First-principles data

DFT-HSE06 predicts that monoclinic magnesium manganese fluoride MgMnF4 (#15) has a calculated band gap of 5.60 eV.
DFT-HSE06 gives Li3AtBr2 (Cc) a calculated band gap of 4.67 eV.
DFT-HSE06 predicts that NaHg2MnCl8 (P-1) has a calculated band gap of 1.91 eV.
DFT-r2SCAN predicts that monoclinic thallium copper uranium sulfide TlCuUS4 (#11) has a calculated band gap of 0.00 eV.